DFT results

compound & symmetry & system & functional & remark & result \\
\hline
tetragonal scheelite bismuth vanadium tetraoxide & - & Ni dopant on a vanadium site, 1 out of 4 & PBEsol+DMFT & - & largest paramagnetic-state d-shell local moment at long times 0.350 μ_B; largest equal-time local magnetic moment of any d shell 1.374 μ_B \\
(11-20)-oriented Tl2MnSnCl6 surface & R-3 & t_film = 11.1 Å & PBEsol+DMFT & not the ground state & largest paramagnetic-state d-shell local moment at long times 4.849 μ_B; largest equal-time local magnetic moment of any d shell 4.865 μ_B \\
greenockite (cadmium monosulfide) & - & Ti dopant on a Cd site, 25% Ti substitution & PBEsol+DMFT & - & largest paramagnetic-state d-shell local moment at long times 1.925 μ_B; largest equal-time local magnetic moment of any d shell 2.108 μ_B \\
manganese aluminum & Pm-3m & Li dopant on a Mn site, 1 out of 16 & PBEsol+DMFT & - & largest paramagnetic-state d-shell local moment at long times 2.516 μ_B; largest equal-time local magnetic moment of any d shell 2.901 μ_B \\
V2Pt3Se5Te5 & P1 & neutral Te self-interstitial, 30 atoms/cell & PBEsol+DMFT & - & largest paramagnetic-state d-shell local moment at long times 1.281 μ_B; largest equal-time local magnetic moment of any d shell 2.151 μ_B \\
CuS & F-43m & - & PBEsol+DMFT & - & largest paramagnetic-state d-shell local moment at long times 0.030 μ_B; largest equal-time local magnetic moment of any d shell 0.556 μ_B; quasiparticle mass renormalisation 1.037 \\
MnFe3Co & Cmmm & - & PBEsol+DMFT & - & largest paramagnetic-state d-shell local moment at long times 2.112 μ_B; largest equal-time local magnetic moment of any d shell 2.506 μ_B \\
cubic perovskite BaMoO3 & - & - & PBEsol+DMFT & - & largest paramagnetic-state d-shell local moment at long times 0.619 μ_B; largest equal-time local magnetic moment of any d shell 1.809 μ_B; quasiparticle mass renormalisation 1.622 \\
La3Mn2Sb3O14 & R-3m & Cu dopant on a Mn site (8-fold site), 1 out of 4 & PBEsol+DMFT & - & largest paramagnetic-state d-shell local moment at long times 4.851 μ_B; largest equal-time local magnetic moment of any d shell 4.867 μ_B \\
Cs2TlMnCl6 & Fm-3m & neutral Tl antisite on the Cs site, 40 atoms/cell & PBEsol+DMFT & - & largest paramagnetic-state d-shell local moment at long times 4.472 μ_B; largest equal-time local magnetic moment of any d shell 4.540 μ_B \\
Fe2IrCo2NiGa2 & P-4m2 & neutral Ir vacancy, 32-atom cell & PBEsol+DMFT & - & largest paramagnetic-state d-shell local moment at long times 2.482 μ_B; largest equal-time local magnetic moment of any d shell 2.713 μ_B \\
CrPt6Ga & P4/mmm & - & PBEsol+DMFT & - & largest paramagnetic-state d-shell local moment at long times 3.502 μ_B; largest equal-time local magnetic moment of any d shell 3.755 μ_B \\
SrMn2Ge2 & I4/mmm & - & PBEsol+DMFT & - & largest paramagnetic-state d-shell local moment at long times 3.445 μ_B; largest equal-time local magnetic moment of any d shell 3.610 μ_B \\
Ba3FeTa2O9 & P-3m1 & neutral vacancy on the Ba sublattice (site 1 of 2), 30 atoms/cell & PBEsol+DMFT & - & largest paramagnetic-state d-shell local moment at long times 4.734 μ_B; largest equal-time local magnetic moment of any d shell 4.759 μ_B \\
Fe2TlSe2 & I4/mmm & - & PBEsol+DMFT & - & largest paramagnetic-state d-shell local moment at long times 2.374 μ_B; largest equal-time local magnetic moment of any d shell 2.662 μ_B \\
Ti2Ni9Sb & P4/mmm & - & PBEsol+DMFT & - & largest paramagnetic-state d-shell local moment at long times 0.078 μ_B; largest equal-time local magnetic moment of any d shell 1.605 μ_B \\
ScFeAl & Amm2 & neutral Sc vacancy (next to 5 Al, 7 Fe and 4 Sc), 36-atom cell & PBEsol+DMFT & - & largest paramagnetic-state d-shell local moment at long times 1.401 μ_B; largest equal-time local magnetic moment of any d shell 2.189 μ_B \\
Hf4Co7Ge6 & Im-3m & - & PBEsol+DMFT & - & largest paramagnetic-state d-shell local moment at long times 0.156 μ_B; largest equal-time local magnetic moment of any d shell 1.421 μ_B \\
(010)-oriented FePt3Cu2 surface & Cmmm & t_film = 5.8 Å & PBEsol+DMFT & - & largest paramagnetic-state d-shell local moment at long times 2.994 μ_B; largest equal-time local magnetic moment of any d shell 3.114 μ_B \\
Zr6VSb2 & P31m & neutral Zr vacancy (11-fold site), 27-atom cell & PBEsol+DMFT & - & largest paramagnetic-state d-shell local moment at long times 0.322 μ_B; largest equal-time local magnetic moment of any d shell 1.939 μ_B \\
Fe5CoNi4 & - & film with its surfaces parallel to the (110) planes, film thickness ca. 8 Å, Miller indices {310} in the underlying tetragonal lattice, Mn substitution at the outermost Fe positions & PBEsol+DMFT & - & largest paramagnetic-state d-shell local moment at long times 3.966 μ_B; largest equal-time local magnetic moment of any d shell 4.045 μ_B \\
(110)-oriented MnPdAl2 surface & P4/mmm & t_film = 8.0 Å & PBEsol+DMFT & - & largest paramagnetic-state d-shell local moment at long times 2.871 μ_B; largest equal-time local magnetic moment of any d shell 3.157 μ_B \\
TaVPt6 & P4/mmm & neutral Ta antisite on the Pt site (next to 8 Pt and 4 V), 32 atoms/cell & PBEsol+DMFT & - & largest paramagnetic-state d-shell local moment at long times 2.121 μ_B; largest equal-time local magnetic moment of any d shell 2.619 μ_B \\
Ta2CrC3 & P-3m1 & - & PBEsol+DMFT & - & largest paramagnetic-state d-shell local moment at long times 1.565 μ_B; largest equal-time local magnetic moment of any d shell 2.370 μ_B \\